Formula & Case & Method & Remark & Removal energy (at the easiest site found, with any ligands taken from the surface) [eV] \\
\hline
Ge(110) with a full top-site H termination (one H per top Ge atom) after adsorbing 2.9 HCl per nm² & removal of one surface atom as GeCl2(g), simulation cell with a 1.36 nm² cross-section parallel to the surface & r2SCAN+rVV10 & not checked against measurements; a rebuilt layer, which a real surface needn't reach; an upper bound & 1.15 \\
Si(111)(2×2) + 2.6 F/nm², adsorbed on the bare adatom–rest-atom surface & removal of one surface atom as SiF(g), simulation cell with a 1.53 nm² cross-section parallel to the surface & r2SCAN+rVV10 & not checked against measurements; a rebuilt layer, which a real surface needn't reach; an upper bound & 4.71 \\
4H-SiC(000$\bar{1}$) slab whose top C atoms each carry one H, after adsorbing 3.1 HF per nm² & removal of one surface atom as SiF3(g), simulation cell with a 0.98 nm² cross-section parallel to the surface & HSE06//r2SCAN+rVV10 & not checked against measurements; a rebuilt layer, which a real surface needn't reach; an upper bound; on the hexagonally stacked one of this polytype's two terraces & 3.88 \\